Calculated properties

compound, system, method, remark, result
otherwise hydrogen-terminated Si(110) surface, "reaction SiH2Cl* → SiH* + HCl(g) (elimination from an adsorbed fragment; the group's Cl leaves with one of its own H atoms) at two bonded surface atoms (Ge-SiH2Cl and Ge-H), 1.25 nm² cell", transition-state theory on r2SCAN+rVV10, not checked against measurements; the products lie above the transition state, log10[k(400 °C)/s⁻¹] -6.3; log10[k(600 °C)/s⁻¹] -1.7; log10[k(800 °C)/s⁻¹] 1.1; log10[k(1000 °C)/s⁻¹] 3.1
Si(111):H, "reaction SiCl2(g) + H* → SiHCl2* (insertion in a surface bond) at a surface Si atom, 1.15 nm² cell", transition-state theory on r2SCAN+rVV10, not checked against measurements, "log10 of the surface reaction rate constant in s⁻¹, starting from the adsorbed state, at 800 °C 10.3; log10 of the surface reaction rate constant in s⁻¹, starting from the adsorbed state, at 1000 °C 10.6"